Calculated properties

Q: What does PET-MAD-S 1.6 (machine-learned potential) give for LaZnSb (P63/mmc) (remark: doubtful: it relaxed to a cell whose proportions differ from the given one's by over 8%)?
A: The lowest zone-center optical phonon frequency (negative if imaginary) is 43.58 cm^-1.

Task: estimate the HISS result for LiAgIn2Se4 (I-4).
Answer: lowest zone-center optical phonon frequency (negative if imaginary) 46.91 cm^-1

Q: What does PET-MAD-S 1.6 (machine-learned potential) give for Ti4Nb5 (P-3m1)?
A: The lowest zone-center optical phonon frequency (negative if imaginary) is 47.70 cm^-1.

Q: What does PET-MAD-S 1.6 (machine-learned potential) give for CsBiF4 (C2)?
A: The lowest zone-center optical phonon frequency (negative if imaginary) is 40.03 cm^-1.

Q: What does PBEsol give for CeCu2Si2 (I4/mmm) (pressurized to 8 GPa)?
A: The lowest zone-center optical phonon frequency (negative if imaginary) is 97.07 cm^-1.

Q: What does PET-OMat-S (machine-learned potential) give for Nb7Cu (I4/mmm)?
A: The lowest zone-center optical phonon frequency (negative if imaginary) is 102.8 cm^-1.

Q: What does r2SCAN give for Co2PdPtFe8 (C2/m)?
A: The lowest zone-center optical phonon frequency (negative if imaginary) is 31.19 cm^-1.

Task: estimate the SevenNet-0 (machine-learned potential) result for ZnCu2Al3 (P4/mmm) (remark: doubtful: it relaxed to a cell whose proportions differ from the given one's by over 8%).
Answer: lowest zone-center optical phonon frequency (negative if imaginary) 85.92 cm^-1

Task: estimate the GFN1-xTB (tight binding) result for PbSi3CGe3 (P3m1).
Answer: lowest zone-center optical phonon frequency (negative if imaginary) 42.35 cm^-1

Task: estimate the r2SCAN result for Cd4SSe2Te (I-42m).
Answer: lowest zone-center optical phonon frequency (negative if imaginary) 41.45 cm^-1

Q: What does HISS give for Ta2CrOs (P4/mmm)?
A: The lowest zone-center optical phonon frequency (negative if imaginary) is 109.2 cm^-1.

Q: What does PBEsol give for GaAl5P6 (P31m) (+1% uniaxial strain along [11-20], other dimensions held)?
A: The lowest zone-center optical phonon frequency (negative if imaginary) is 93.17 cm^-1, the one-third of the trace of the high-frequency dielectric tensor is 8.749 and the static refractive index n(0) averaged over directions is 2.958.

Q: What does MACE-MPA-0 (machine-learned potential) give for Zn2GeSiAs4 (I-42m)?
A: The lowest zone-center optical phonon frequency (negative if imaginary) is 72.21 cm^-1.

Task: estimate the PBEsol result for LiCd2InTe4 (I-42m).
Answer: lowest zone-center optical phonon frequency (negative if imaginary) 36.86 cm^-1

Q: What does EAM (force field) give for Co2Cu4AgNi (Pmm2)?
A: The lowest zone-center optical phonon frequency (negative if imaginary) is 53.15 cm^-1.

Task: estimate the HSE06 result for L12-ordered AgCu3.
Answer: lowest zone-center optical phonon frequency (negative if imaginary) 122.6 cm^-1

Task: estimate the PET-OMat-S+D3(BJ) (machine-learned potential) result for C28H20N2O4 (C2/c).
Answer: lowest zone-center optical phonon frequency (negative if imaginary) 30.95 cm^-1

Task: estimate the LDA result for HgSbAs (P3m1).
Answer: lowest zone-center optical phonon frequency (negative if imaginary) 93.47 cm^-1

Q: What does vdW-DF give for MoWO6 (P4mm) ((001) in-plane biaxial strain of -3%)?
A: The lowest zone-center optical phonon frequency (negative if imaginary) is -148.3 cm^-1.

Task: estimate the PET-OMat-S (machine-learned potential) result for a freestanding sheet of NbS2 (uniaxial ΔL/L_0 = +2% along the in-plane direction orthogonal to a shortest lattice vector).
Answer: lowest zone-center optical phonon frequency (negative if imaginary) 173.1 cm^-1

Q: What does PBEsol give for InAl3P2Sb2 (Cmm2)?
A: The lowest zone-center optical phonon frequency (negative if imaginary) is 58.54 cm^-1.

Task: estimate the r2SCAN result for CsMgIrCl6 (P312).
Answer: lowest zone-center optical phonon frequency (negative if imaginary) 42.30 cm^-1, E_onset (α = 10 μm⁻¹) 4.390 eV, optical reflectivity at a wavelength of 589 nm 9.360 %, optical constant n at 589 nm 1.882, imaginary refractive index (589 nm) 0.000 and optical constant n at 193 nm 1.754

Task: estimate the MACE-MPA-0 (machine-learned potential) result for HfTiSi (P4/nmm).
Answer: lowest zone-center optical phonon frequency (negative if imaginary) 92.87 cm^-1

Q: What does PBEsol give for V2Al (Cmcm)?
A: The lowest zone-center optical phonon frequency (negative if imaginary) is 159.8 cm^-1.